Simulation summary

CuAl2-type NiTa2 by PBE -> DOS near E_F (about ±0.2 eV) 0.951 states/eV per atom
Nb, (111) surface plane, 4.7 Å film by PBEsol -> DOS near E_F (about ±0.2 eV) 0.889 states/eV per atom
CoIn (space group Pm-3m), (110) surface plane, 8.7 Å film by vdW-DF-cx -> DOS near E_F (about ±0.2 eV) 1.077 states/eV per atom, spin polarization near E_F -36.96 %, maximum spin magnetic moment on a single atom 0.625 μB
Heusler InCu2Lu, (110) surface plane, 4.6 Å film by PBE -> DOS near E_F (about ±0.2 eV) 0.594 states/eV per atom
MoHfN2 (space group P-6m2), (11-20) surface plane, 7.4 Å film by PBE -> DOS near E_F (about ±0.2 eV) 0.656 states/eV per atom
NiCoSi2 (space group P2_1), (001) surface plane, 4.5 Å film by revPBE -> DOS near E_F (about ±0.2 eV) 0.572 states/eV per atom
B2 RuSi, (110) surface plane, 8.3 Å film by PW91 -> DOS near E_F (about ±0.2 eV) 0.423 states/eV per atom
rock-salt YSb, (001) surface plane, 9.2 Å film by PBE -> DOS near E_F (about ±0.2 eV) 0.132 states/eV per atom